{"formula": "clean (001)-oriented monoclinic HfO₂ surface", "case": "surface Hf atom (bonded to 5 O, and to N of the adsorbate; 0.6 Å below the adsorbate-free surface's top heavy atom; one of 2 alike) beside intact adsorbed Hf(NMe2)4, coverage = 0.95/nm2", "xc": "r2SCAN+rVV10", "remark": "the surface is metastable, as it has a lower form; partly dissociated, with a bond stretched by over 18%; includes a rearrangement of the slab", "shortest bond length Hf-O [Å]": 1.94, "longest bond length Hf-O [Å]": 2.28, "bond length Hf-N (to the adsorbate) [Å]": 2.26}